First-principles data

Zr₄Cu₃Ga (No. 25)
functional: r2SCAN meta-GGA
4p-projected electron count per Ga site in the occupied bands: 2.6
gallium 4p band centre (filled states only, Fermi level at zero): -2.40 eV

Eu3Au2 (R-3)
functional: r2SCAN meta-GGA
5d-projected electron count per Eu site in the occupied bands: 1.5
europium 5d band centre (filled states only, Fermi level at zero): -2.32 eV
4f-projected electron count per Eu site in the occupied bands: 6.9
europium 4f band centre (filled states only, Fermi level at zero): -0.53 eV
5d-projected electron count per Au site in the occupied bands: 9.6
gold 5d band centre (filled states only, Fermi level at zero): -4.95 eV

BaAg₂CrS₄ (No. 23)
functional: r2SCAN meta-GGA
4d-projected electron count per Ag site in the occupied bands: 9.8
centre of gravity of the occupied Ag 4d states with respect to the top of the valence band: -4.35 eV
5p-projected electron count per Ba site in the occupied bands: 6.0
centre of gravity of the occupied Ba 5p states with respect to the top of the valence band: -13.38 eV
3d-projected electron count per Cr site in the occupied bands: 4.7
centre of gravity of the occupied Cr 3d states with respect to the top of the valence band: -3.35 eV

Rb₃PaO₄ (No. 65)
functional: r2SCAN meta-GGA
cell volume per atom: 20.4 A^3/atom